Computed values

Zn₂Au₂LaMg (space group P3̄m1, no. 164)
functional: vdW-DF2
volume: 22.9 Å3/atom

Zn2Si (space group Fm-3m), +2% biaxial strain in the (001) plane, other dimensions held
functional: r2SCAN
DOS within ~0.2 eV of E$_F$: 0.196 states/eV per atom
Fermi-surface average of v$_F$: 10.15 10⁵ m/s
E$_{strained}$ − E$_{unstrained}$: 7.037 meV/atom
direction-averaged in-plane stress σ$_{ip}$ (positive for tension): 3.263 GPa

Y$_2$TiAl$_9$ (space group P$\bar{3}$m1)
functional: r2SCAN
longitudinal sound speed in the polycrystalline material: 7.084 km/s
polycrystalline transverse sound velocity: 4.380 km/s
Debye characteristic temperature from elastic data: 550.5 K

Sc$_3$HfZr$_2$Ir$_6$ (space group C2/m)
functional: PBEsol
DOS within ~0.4 eV of E$_F$: 0.564 states/eV per atom
polycrystalline shear modulus in the Voigt-Reuss-Hill approximation: 72.71 GPa
aggregate Young's modulus Y (VRH): 194.4 GPa
Γ-point frequency of the computational cell's topmost phonon branch: 276.0 cm⁻¹
mixing energy relative to ScHfIr$_2$ and ScZrIr$_2$ in the Cmmm structure: 0.449 meV/atom
Poisson's ratio (Voigt–Reuss–Hill average): 0.337

rocksalt AgCl, -1.6% uniaxial strain along [111]
functional: RS-DDH
calculated bandgap energy: 2.86 eV
experimental value: unstrained AgCl (Fm-3m): band gap = 3.25 eV (0 K, indirect)

Au$_3$Cu (space group I4/mmm), +1.2% biaxial strain in the (100) plane
functional: PBEsol
lowest Γ-point phonon frequency excluding acoustic modes (imaginary reported as negative): 79.20 cm⁻¹

W$_3$SSe$_5$ (space group P3m1)
functional: rVV10
theoretical density: 8.648 g/cc
mean nearest-neighbour distance: 2.559 Å
a: 3.340 Å
lattice constant c: 19.45 Å
mean distance between the tungsten site and the 6 closest atoms: 2.568 Å

K$_4$NiP$_2$S$_8$ (space group P$\bar{1}$)
functional: PBEsol
formation energy from the elements: -0.86 eV per atom